Simulation summary

Sr3ZnON2 in P4/mmm, at 300 K; r2SCAN meta-GGA; size of cubic forces relative to harmonic forces in per cent for classical thermal motion: 19; % of heat-carrying phonon scattering from 4ph processes: 11; 100 × κ_C/(κ_P + κ_C): 4